Task: estimate the rev-vdW-DF2 result for IrTeBr [P3m1].
Answer: direction-averaged hole mass mh (harmonic mean) 0.758 m_0, Voigt–Reuss–Hill shear modulus 18.95 GPa, Hill-averaged Young's modulus 48.25 GPa, elastic stiffness coefficient c11 112.1 GPa and elastic stiffness coefficient c12 38.20 GPa

Q: What does PBEsol give for MnFeAl [P4/nmm]?
A: The vt (polycrystal) is 4.096 km/s and the Debye temperature from elastic wave velocities is 601.0 K.

Task: estimate the LDA result for AgGa₃As₂Se₂ [P4̄m2].
Answer: elastic stiffness coefficient c44 33.58 GPa, VRH Poisson's ratio 0.324, longitudinal wave speed cL in a polycrystal 4.404 km/s, vt (polycrystal) 2.247 km/s and Debye temperature from elastic wave velocities 263.4 K

Task: estimate the LDA result for Sn5GeSi3C [Cm].
Answer: mean atomic volume 24.4 Å³ per atom